First-principles data

Calculations on ScRuPtSn [No. 119] with DFT-r2SCAN yield a formation energy of -0.76 eV per atom.

Calculations on Sr2CaZn4Ga3 [P-4m2] with DFT-r2SCAN yield a formation energy of -0.33 eV per atom.

With r2SCAN+rVV10, we obtain for C4H6CdClN3O3S [No. 2] a formation energy of -0.51 eV per atom.

Calculations on Li2LaTbO2Se2 [No. 99] with DFT-r2SCAN yield a formation energy of -2.67 eV per atom.